When Zr6PtSb2 (P-62m) (+2.4% biaxial strain in the (11-20) plane) is calculated with DFT (r2SCAN), the ε⊥ (normal to the (11-20) plane) is -1.948 %.
We ran DFT (r2SCAN) on 4H-silicon carbide ((11-20) in-plane biaxial strain of -1%) and found that its ε⊥ (normal to the (11-20) plane) is 0.323 %.
When δ′-niobium nitride ((11-20) in-plane biaxial strain of +1%) is calculated with DFT (r2SCAN), the ε⊥ (normal to the (11-20) plane) is -0.621 %.
We ran DFT (r2SCAN) on NiAs-type PtSn (#194) ((11-20) in-plane biaxial strain of +0.8%) and found that its ε⊥ (normal to the (11-20) plane) is -0.971 %.
We ran DFT (r2SCAN) on InGa3P3Sb (#156) ((11-20) in-plane biaxial strain of -1.6%) and found that its ε⊥ (normal to the (11-20) plane) is 1.155 %.
When KInO2 (#194) ((11-20) in-plane biaxial strain of +1%) is calculated with DFT (r2SCAN), the ε⊥ (normal to the (11-20) plane) is -0.603 %.
We ran DFT (r2SCAN) on HfTaNbC3 (#156) ((11-20) in-plane biaxial strain of +2.4%) and found that its ε⊥ (normal to the (11-20) plane) is -1.257 %.
When BeZn2STe2 (#186) ((11-20) in-plane biaxial strain of +3%) is calculated with hybrid DFT (HSE06), the ε⊥ (normal to the (11-20) plane) is -1.716 %.